First-principles data

| compound | symmetry | case | theory | total energy with respect to the Cm configuration with 67% unlike-atom pairs [meV per atom] |
|---|---|---|---|---|
| triclinic Li2HgSiS3Se | P1 | - | GGA-PBEsol | 0.931 |
| Mn6Fe3Co2Ni | Cm | Cm order with 33% unlike pairs | MEAM (force field) | 0.207 |